Computed values

Calculations on Mo2Re (space group Fmmm) with DFT (PBEsol) yield a unit cell dimension a of 3.101 Å, a lattice parameter b of 4.407 Å, a c-axis length of 13.22 Å, a calculated density of 13.90 g/cc, an average distance from each atom to its closest neighbor of 2.687 Å and a shortest Mo–neighbor distance in the first coordination shell of 2.687 Å. Calculations on Zn5Sn (space group R32) with DFT (PBE) yield a unit cell dimension a of 4.622 Å, a c-axis length of 18.15 Å, a calculated density of 6.611 g/cc, an average distance from each atom to its closest neighbor of 2.681 Å, a shortest Sn–neighbor distance in the first coordination shell of 2.787 Å and a maximum distance from Sn to its first-shell neighbors of 2.787 Å.